DFT results

HISS run on (101) tetragonal ZrCo₂Ni₄ surface [I4/mmm, tetragonal], 3.7-Å-thick slab finished: near-Fermi-level density of states (DOS, window half-width ≈ 0.2 eV) = 0.324 states/eV per atom, spin polarisation of the electronic states near the Fermi level = 21.61 %, maximum spin magnetic moment on a single atom = 2.360 μB
DFT (r2SCAN) run on tetragonal HfPd₉Bi₂ [P4/mmm, tetragonal], neutral hafnium self-interstitial, 24 atoms per supercell finished: maximum host-atom displacement = 1.062 Å
SevenNet-0 (machine-learned potential) run on Fe2Zr3Si4 [C2/m] finished: K0 = 156 GPa
DFT (PBEsol) run on orthorhombic Ba₃Sr₄O₇ [Immm, orthorhombic], sulfur on the oxygen site (site 4 of 4), 1 out of 14 finished: ΔE_sub = 1.88 eV
r2SCAN+SOC run on orthorhombic Ba₅Ag₂Sn [Fmmm, orthorhombic] finished: near-Fermi-level density of states (DOS, window half-width ≈ 0.4 eV) = 0.884 states/eV per atom
hybrid DFT (HSE06) run on ZrMoN2 [P31m], (10-10) surface, 15.1 Å film (remark: doubtful: it includes the strain energy of another functional's geometry) finished: E_surf = 3.19 J m-2
PBEsol0+SOC run on Sr3CaSn4O12 [Pm], neutral O vacancy (site 3 of 8), 40-atom cell finished: calculated largest Eg near the Fermi energy = 2.396 eV, calculated E_LUMO − E_HOMO = 2.396 eV
DFT (r2SCAN) run on (112̄0) trigonal Co₃PtNi₂ surface [P3m1, trigonal], 6.4-Å-thick slab finished: near-Fermi-level density of states (DOS, window half-width ≈ 0.2 eV) = 0.878 states/eV per atom, spin polarisation of the electronic states near the Fermi level = -64.54 %, maximum spin magnetic moment on a single atom = 2.162 μB